formula  symmetry  system  functional  result
Bi$_2$Sb$_4$Se$_3$Te$_6$  Cm, No. 8  two-dimensional (2D) nanosheet, 2-layer slab  PET-MAD-S 1.6+D3(BJ) (machine-learned potential)  energy of cleavage 0.35 J m-2
YNi$_4$Sn$_6$ (001)  I$\bar{4}$2m, No. 121  4.6 Å thick  HSE12s  calculated band gap 0.00 eV
Zr5C2N3  I4/mmm  neutral N vacancy (site 1 of 2), 50-atom cell  r2SCAN  average outward breathing displacement of the defect's nearest neighbours 0.070 Å; largest atomic shift in the host crystal 0.088 Å
FrPbBi  Imm2  -  HSE06  mean atomic volume 47.3 Å³ per atom